r2SCAN+rVV10 run on H/Pt(111) with 30.0 H atoms nm⁻² adsorbed on the originally clean surface, A = 0.80 nm² per surface cell (remark: a rebuilt layer, which a real surface needn't reach; from a provisional projection; r2SCAN+rVV10's magnetism here may be an artefact) finished: average back-bond ICOHP to Pt before surface modification (bonds that stay intact, surface Pt that receives 2 added H) = -1.07 eV, mean ICOHP per intact Pt–Pt back bond in the modified surface, surface Pt carrying 2 added H = -1.05 eV